* gallium(III) nitride (GaN), vacancy on the Ga sublattice next to interstitial F, spin magnetic moments of 1 and 2 μB in charge states +1 and 0, respectively: HSE06 (remark: the spin is unsure; may be a broken-symmetry spin state; the same atoms are lower as another defect; such values missed their lab check) emission bandwidth at 0 K for electron capture by a center of charge +1 0.30 eV
* HZO (HfZrO₄) (space group Pc), Rh substituting for Hf, spin magnetic moments of 1 and 0 μB in charge states 0 and -1, respectively: HISS (remark: the host also self-traps holes; such values missed their lab check) PL FWHM (0 K, hole capture, initial charge -1) 0.53 eV
* monoclinic hafnia, W substituting for Hf next to a vacancy on the Hf sublattice, spin magnetic moments of 0 and 1 μB in charge states -2 and -3, respectively: DD-r2SCAN (remark: such values missed their lab check) emission bandwidth at 0 K for electron capture by a center of charge -2 0.52 eV
* beta-silicon nitride (space group P6₃/m), O substituting for N next to interstitial H, on N bonded to 3 Si at 1.74 Å on average, magnetization 0 μB per cell at charge -2 and 1 μB per cell at charge -3, not the lowest-energy form at charge -2: DD-r2SCAN (remark: it has rearranged away from the named sites; one charge is never the lowest (negative U); the pair isn't bound at some charges; such values missed their lab check) PL FWHM (0 K, hole capture, initial charge -3) 0.59 eV